Calculated properties

DFT-r2SCAN predicts that SrRh3Al2 (P6/mmm) has a Bader volume averaged over Sr sites of 17.9 Å³, a Bader volume averaged over Rh sites of 24.5 Å³ and a Bader volume averaged over Al sites of 7.0 Å³. DFT-r2SCAN predicts that SrPd$_3$Tl$_2$ (P6/mmm) has a reflectance at 450 nm of 53 %, a reflectance at 550 nm of 63 %, a reflectance at 633 nm of 59 % and a reflectance at 650 nm of 60 %. DFT-r2SCAN predicts that Nb$_2$W$_3$B$_2$ (C2/m) has a Bader volume averaged over Nb sites of 13.2 Å³, a Bader volume averaged over W sites of 16.2 Å³ and a Bader volume averaged over B sites of 9.9 Å³. DFT-r2SCAN gives Ce2PdS4 (Fdd2) a minimum palladium–sulfur bond distance d$_{min}$ of 2.40 Å and a minimum cerium–sulfur bond distance d$_{min}$ of 2.77 Å. DFT-r2SCAN gives Ca$_2$Ni$_4$InGe$_3$ (P-4m2) an unscreened intraband plasma energy of 4.60 eV, a minimum Drude plasma frequency over polarization directions of 3.78 eV, an energy of the lowest-lying plasmon of 13.99 eV, a plasmonic figure of merit −ε′/ε″ at 633 nm of 0.48, an absorptance averaged over the solar spectrum in the opaque limit of 36 % and a visible transmittance T$_{vis}$ at a film thickness of 10 nm of 37 %. DFT-r2SCAN gives YCoC (P4/mmm) a ⟨q$_{Bader}$⟩(Y) of 1.82 e, a ⟨q$_{Bader}$⟩(Co) of -0.16 e and a ⟨q$_{Bader}$⟩(C) of -1.66 e. r2SCAN+rVV10 gives Cs2ThBr4Cl2 (C2/m) an occupied Br 4p band center relative to the valence band maximum of -0.96 eV, a Cl 3p orbital occupancy per atom of 5.5 and an occupied Cl 3p band center relative to the valence band maximum of -1.52 eV. DFT-r2SCAN gives the 193Ir Mössbauer effect in CaY$_2$Ir$_9$ (R-3m) an average isomer shift relative to Ir metal of 0.92 mm/s. DFT-r2SCAN gives Ca$_4$In$_3$ (R-3m) a Re ε$_r$ at 633 nm wavelength of -8.1 and an ε$_2$ at 633 nm of 16. r2SCAN+rVV10 gives Ba$_3$CaY$_3$Te$_8$ (R-3m) a Drude plasma frequency of 2.12 eV, a Fermi-surface rms average of v$_F$ of 5.11 ×10⁵ m/s, a resistivity–mean free path product (ρλ) of 56.2 ×10⁻¹⁶ Ω m², a smallest principal plasma frequency of 2.06 eV, a largest intraband plasma frequency of 2.15 eV and an electrical resistivity times electron mean free path (ρ·λ) for transport along the best axis of 54.9 ×10⁻¹⁶ Ω m². r2SCAN+rVV10 gives CsRbBi (R3m) a ΔE$_f$ of -0.51 eV atom⁻¹. DFT-r2SCAN gives Bi$_3$O$_4$Br (Pnna) a Bader volume averaged over Bi sites of 21.1 Å³, a Bader volume averaged over O sites of 15.0 Å³ and a Bader volume averaged over Br sites of 35.7 Å³. DFT-r2SCAN gives Pd$_2$SnTe (P2$_1$/c) a ⟨q$_{Bader}$⟩(Pd) of -0.36 e, a ⟨q$_{Bader}$⟩(Sn) of 0.68 e and a ⟨q$_{Bader}$⟩(Te) of 0.05 e. DFT-r2SCAN gives YAu$_2$Ga$_3$ (C2/m) a Drude plasma frequency of 4.39 eV, a Fermi-surface rms average of v$_F$ of 6.39 ×10⁵ m/s, a resistivity–mean free path product (ρλ) of 17.1 ×10⁻¹⁶ Ω m², a smallest principal plasma frequency of 3.24 eV, a largest intraband plasma frequency of 5.59 eV and an electrical resistivity times electron mean free path (ρ·λ) for transport along the best axis of 11.0 ×10⁻¹⁶ Ω m². DFT-HSE06 predicts that SrAl2Sb2O7 (R32) has a calculated E$_{gap}$ of 4.38 eV. DFT-r2SCAN predicts that Hf$_2$AgAu (P4mm) has a ρλ along the worst axis of 22.2 ×10⁻¹⁶ Ω m². r2SCAN+rVV10 predicts that RbCmTe$_4$ (P4/nbm) has a Cm spin moment magnitude (with SOC) of 6.74 Bohr magnetons. r2SCAN+rVV10 predicts that Ba$_5$OSe$_4$ (I4) has an electron effective mass in the ab plane of 0.50 m0 and an electron mass parallel to the c-axis of 0.82 m0. GW (G0W0 from r2SCAN) gives KIn$_5$S$_8$ (C2/m) a calculated min. direct gap of 2.60 eV, a quasiparticle weight at the valence band maximum of 0.75, a QP weight at the CBM of 0.80, a calculated band gap including spin-orbit coupling of 2.52 eV and a calculated min. direct gap (incl. SOC) of 2.60 eV. r2SCAN+rVV10 predicts that KAuTe (P6$_3$/mmc) has an elastic stiffness constant C$_{11}$ of 96.3 GPa, an elastic stiffness constant C$_{12}$ of 51.7 GPa, an elastic stiffness constant C$_{13}$ of 13.0 GPa, an elastic stiffness constant C$_{33}$ of 30.0 GPa and an elastic stiffness constant C$_{44}$ of 13.7 GPa. DFT-r2SCAN predicts that Ti3RhC (Cmcm) has a minimum titanium–carbon bond distance d$_{min}$ of 2.11 Å and a minimum titanium–rhodium bond distance d$_{min}$ of 2.63 Å. DFT-r2SCAN gives La$_4$CoSn (C2/m) a minimum Co–Co interatomic distance of 2.51 Å, a minimum lanthanum–cobalt bond distance d$_{min}$ of 2.52 Å and a minimum lanthanum–tin bond distance d$_{min}$ of 3.53 Å. DFT-HSE06 predicts that Na$_2$Pb$_3$PaSe$_6$ (C2/m) has a calculated E$_{gap}$ of 2.24 eV. DFT-r2SCAN predicts that Ca2SnO4 (Cmce) has a non-SOC r2SCAN band gap of 3.85 eV. As measured, Ca2SnO4 (Pbam) has a band gap of 5.05 eV.